## (110)-oriented PbClBr surface (#62), 7.8 Å thick film
hybrid DFT (HSE06) results
calculated minimum vertical band gap: 4.277 eV

## CaLaPTe (R3m), (11-20) surface, 10.8 Å film
HSE12 results
calculated minimum vertical band gap: 1.514 eV